formula  space group  case  method  remark  result
HfZr₂Ta₃N₆ (hafnium zirconium tantalum nitride)  P3m1  -  PBEsol  -  electronic DOS in a window of about ±0.4 eV centered on the Fermi energy 0.301 states/eV per atom
Ba2V2O7  C2/m  (110) surface, 12.3 Å film  vdW-DF3-opt2  doubtful: it includes the strain energy of another functional's geometry  surface energy 0.5 J/m^2
Sn4GeSSe9  Cm  sheet, 1 layer  HSE06+D3(BJ)  doubtful  ionization energy 6.4 eV
TaWSSe3  Cm  Br substituting for Se (site 1 of 6), 1 in 12  r2SCAN  doubtful: it includes the strain energy of another functional's geometry  ΔE_sub -0.5 eV
GaAl₂B₂N₅  Imm2  -  MACE-MPA-0 (machine-learned potential)  without LO-TO splitting  highest phonon wavenumber at q = 0 (without LO–TO splitting) 936 cm⁻¹
Pt6PdAl  P4/mmm  Co substituting for Pd, 1 in 4  HSE06  -  electronic DOS in a window of about ±0.4 eV centered on the Fermi energy 0.629 states/eV per atom; spin polarization around the Fermi energy -3.40 %; total spin magnetic moment of the cell 5.539 μB; maximum local spin moment 2.566 μB
Ca-Al-Sn compound Ca₃Al₄Sn₂  P31m  neutral vacancy on the Al sublattice (9-fold site), relative to the pure elements, supercell of 54 atoms  r2SCAN  -  E_form 1.0 eV
Pt-Ni-Cu compound Pt₂NiCu₅  Pbam  neutral vacancy on the Ni sublattice, cell size N_atoms = 32  SOGGA  -  electronic DOS in a window of about ±0.4 eV centered on the Fermi energy 0.794 states/eV per atom